r2SCAN predicts that CaAgF4 (space group No. 15) has a cell parameter a of 8.113 Å, a unit-cell parameter b of 9.992 Å and a c-axis lattice parameter of 5.736 Å.
PBEsol predicts that a Cu substitutional on Ir (Cu_Ir) in IrRh (space group No. 166) (site fraction 1/16) has a DOS within ~0.4 eV of EF of 1.109 states/eV per atom.
r2SCAN gives a neutral Zn-on-Te antisite (Zn_Te) (site 5 of 5) in Zn6SeTe5 (space group No. 6) (24 atoms/cell) a calculated largest energy gap near the Fermi level of 0.319 eV and a calculated electronic gap between occupied and empty levels of 0.000 eV.
PBEsol gives a neutral Zn interstitial in Cu3AsS4 (space group P-43m) (32-atom cell) (remark: doubtful: a label or description may not fit the structure that was computed) a DOS within ~0.4 eV of EF of 0.322 states/eV per atom.
r2SCAN predicts that KInAs (space group No. 2) has a hole effective mass mh* harmonically averaged over directions of 0.746 m_e.
PBEsol gives Ba2TiMnSe6 (space group No. 164) a net magnetization of 0.28 μB/atom.
HSE06 predicts that a neutral vacancy on the Y sublattice (V_Y) (6-fold site) in Y4GaN3 (space group No. 194) (48 atoms/cell) (remark: doubtful) has a DOS within ~0.4 eV of EF of 0.154 states/eV per atom.
r2SCAN predicts that a Cd substitutional on Al (Cd_Al) (3-fold site) in Ba2Sr3Al5Sn (space group No. 187) (site fraction 1/20) (remark: doubtful) has a DOS within ~0.4 eV of EF of 0.344 states/eV per atom.